Computed values

* stibnite Sb2S3 [Pnma], interstitial W: G0W0 from r2SCAN + r2SCAN+rVV10 relaxation energies (remark: a lower state may be missing; spin-orbit coupling matters here, and is left out; less sure for a partly filled d or f shell; not converged with the cell's size; not checked against measurements) acceptor ionization energy (-/0) 1.55 eV, (4-/-) level relative to the valence band maximum 1.56 eV